With GGA-PBEsol, we obtain for SrTe₃ (No. 113) a lowest photon energy hν with α ≥ 10 μm⁻¹ of 1.088 eV, a reflectance R at λ = 589 nm of 58.80 %, a refractive index at 589 nm of 4.870, an extinction coefficient κ (λ = 589 nm) of 3.582, a refractive index at 193 nm of 1.320 and an extinction coefficient κ (λ = 193 nm) of 1.943.
Calculations on a neutral Rh monovacancy (site 1 of 3) in MgY₄Rh₅ (No. 123) (simulation box of 40 atoms) with r2SCAN meta-GGA yield an electronic DOS in a window of about ±0.4 eV centered on the Fermi energy of 0.443 states/eV per atom.
With GGA-PBEsol, we obtain for KHS (No. 26) a median optical excitation energy of 7.933 eV.
With HSE06 hybrid DFT, we obtain for Sr2CaRuO6 (Fm-3m) (remark: not the ground state) a volume of 13.7 A^3/atom.
Calculations on Cd substituting for Au in L12-ordered Au₃Cu (1-in-24 replacement) with TM (remark: doubtful: it includes the strain energy of another functional's geometry) yield a substitutional energy of -0.27 eV.
With r2SCAN meta-GGA, we obtain for a neutral Al interstitial in In3AlP2Sb2 (Fmm2) (32-atom cell) a largest host-atom relaxation distance of 0.838 Å.
Calculations on a neutral Fe monovacancy in Mn₇Fe (No. 225) (simulation box of 32 atoms) with GGA-PBEsol (remark: doubtful: the result may have an error that comes from the set-up or the analysis) yield a spin polarization near the Fermi level of 4.52 % and a net spin magnetic moment per cell of 0.695 μB.
With GGA-PBEsol, we obtain for a (112̄0)-oriented film of Ce₂In (≈8 Å thick, Ce → Y substitution at the outermost Ce sites) a WF of 3.54 eV.
With r2SCAN+SOC, we obtain for Ta₅Mo₂(0001) (No. 166) (thickness t = 19.5 Å) an electronic DOS in a window of about ±0.2 eV centered on the Fermi energy of 1.067 states/eV per atom.
In experiments on undoped In2O3 (corundum type, R-3c), the band gap is 3.0 eV (approximate). Calculations on Re substituting for In in corundum-type In2O3 (R-3c) (1 in 16) with HSE06 hybrid DFT (remark: doubtful: the moment doesn't fit the electron count, so bands are partly filled on this k-mesh) yield a computed widest DOS gap near the Fermi level E_F of 1.641 eV, a computed E_gap (HOMO-LUMO) of 0.000 eV, a net spin magnetic moment per cell of 3 μB and a highest spin moment of any atom of 2.609 μB.
With mBJ, we obtain for BaSiS3 (C2/m) a lowest photon energy hν with α ≥ 10 μm⁻¹ of 4.460 eV, a reflectance R at λ = 589 nm of 13.82 %, a refractive index at 589 nm of 2.183, an extinction coefficient κ (λ = 589 nm) of 0.000, a refractive index at 193 nm of 2.633 and an extinction coefficient κ (λ = 193 nm) of 1.175.
Calculations on Ag substituting for Cd in BaCaCdSb₂ (No. 36) (1-in-6 replacement) with HSE06 hybrid DFT yield a computed E_gap (HOMO-LUMO) of 0.000 eV.
Calculations on Lu substituting for Sn in MnSn₂ (No. 140) (1-in-16 replacement) with r2SCAN meta-GGA yield a lattice parameter a of 6.762 Å, a c-axis length of 5.658 Å, a ⟨d_NN⟩ (dopant site, 15-fold coordination) of 3.291 Å and an atomic volume change ΔΩ/Ω_0 of 0.490 %.
With r2SCAN meta-GGA, we obtain for Ba3Al5 (P63/mmc) a lattice parameter a of 6.026 Å and a c-axis length of 14.91 Å.
With r2SCAN meta-GGA, we obtain for Zr₂Nb₂C₃(001) (No. 12) (thickness t = 5.3 Å) a computed band gap E_g of 0.00 eV.
Calculations on LaYInGa(110) (No. 99) (thickness t = 5.2 Å) with HSE06 hybrid DFT yield a WF of 3.07 eV.
With SevenNet-l3i5+D3(BJ) (machine-learned potential), we obtain for As substituting for Se (site 4 of 6) in ordered Hf₀.₇₅Ti₀.₂₅S₀.₅Se₁.₅ (No. 156) (1-in-18 replacement) a substitutional energy of 1.73 eV.
Calculations on SrCuRhSb₂(100) (No. 129) (thickness t = 6.8 Å) with WC yield a surface energy γ of 0.94 J/m².
With SevenNet-l3i5 (machine-learned potential), we obtain for a neutral Mg-on-Ag antisite (next to 6 Ag, 2 Al and 6 Mg) in Mg₅Ag₆Al (No. 12) (24-atom supercell, referenced to the pure elements) a formation energy E_f of 0.35 eV.
Calculations on Y₃RhNi (No. 11) with HSE06 hybrid DFT yield an electronic DOS in a window of about ±0.2 eV centered on the Fermi energy of 0.578 states/eV per atom.
Calculations on CoIn₂(100) (No. 70) (thickness t = 7.7 Å) with r2SCAN meta-GGA (remark: doubtful: the cells may differ in a second way, such as a distortion that only some of them made, so their differences needn't come from the stated change) yield a WF of 3.98 eV.
With r2SCAN+SOC, we obtain for the (11-20) surface of PtPd (P-6m2) (6.8 Å film) (remark: doubtful: it includes the strain energy of another functional's geometry) a surface energy γ of 1.90 J/m².
With r2SCAN meta-GGA, we obtain for CaNiSi₂(001) (No. 63) (thickness t = 7.8 Å) an electronic DOS in a window of about ±0.2 eV centered on the Fermi energy of 0.478 states/eV per atom.
With rVV10, we obtain for Pd substituting for In (site 2 of 2) in 3R-InSe (1-in-14 replacement) (remark: doubtful: the moment doesn't fit the electron count, so bands are partly filled on this k-mesh) a net spin magnetic moment per cell of 0.557 μB and a highest spin moment of any atom of 0.205 μB.
Calculations on La substituting for Y (5-fold site) in Y₅Co₂Si (No. 69) (1-in-20 replacement) with r2SCAN meta-GGA (remark: doubtful: it includes the strain energy of another functional's geometry) yield a substitutional energy of 0.17 eV.
Calculations on the (001) surface of Mn5Co6Si (Immm) (5.9 Å film) with HSE06 hybrid DFT yield an electronic DOS in a window of about ±0.2 eV centered on the Fermi energy of 0.177 states/eV per atom, a spin polarization near the Fermi level of 37.12 % and a highest spin moment of any atom of 3.981 μB.
Calculations on a neutral I monovacancy in K₂TeBr₄I₂ (No. 12) (simulation box of 36 atoms) with r2SCAN meta-GGA yield a largest host-atom relaxation distance of 0.256 Å.
With GGA-PBEsol, we obtain for BaIrNiCu(112̄0) (No. 160) (thickness t = 8.4 Å) a surface energy γ of 1.49 J/m².
With rev-vdW-DF2, we obtain for Cs₂CaI₄ (No. 139) (remark: doubtful: it includes the strain energy of another functional's geometry) a formation energy from the elements of -1.89 eV atom⁻¹.
Calculations on Ge substituting for Pd in PdAl (P213) (1 in 16) with r2SCAN+SOC yield an electronic DOS in a window of about ±0.4 eV centered on the Fermi energy of 0.204 states/eV per atom.
Calculations on Ru₂CoAl₂ (No. 139) with GGA-PBEsol yield an electronic DOS in a window of about ±0.2 eV centered on the Fermi energy of 0.830 states/eV per atom, a spin polarization near the Fermi level of -25.99 % and a highest spin moment of any atom of 1.917 μB.
With GGA-PBEsol, we obtain for NbV5 (P2/m) a lattice parameter a of 4.261 Å, a b-axis lattice constant of 3.009 Å, a c-axis length of 6.774 Å, a density of 7.000 g/cm³, an average nearest-neighbor distance of 2.531 Å and an average nearest-neighbor distance around Nb (CN = 14) of 2.822 Å.